{"formula": "Cd₂Sc₃SbS₈", "sg": "R3̄m", "xc": "HSE06 hybrid DFT", "calculated min. direct gap [eV]": 2.05, "D_calc [g/cc]": 3.81, "formation energy ΔEcp relative to the most competing phases [meV/atom]": 20}
{"formula": "Mg₂TiS₄", "sg": "Cmmm", "xc": "rev-vdW-DF2", "magnetic moment per atom [μ_B/atom]": 0.00}
{"formula": "(100)-oriented ZnAl₂SnN₄ surface", "sg": "I4̄", "xc": "r2SCAN meta-GGA", "specific surface energy [J m⁻²]": 2.86}
{"formula": "Cs₆ZnTl₆Sn₆", "sg": "R3̄", "xc": "DFT (PBEsol)", "magnetic moment per atom [μ_B/atom]": 0.00}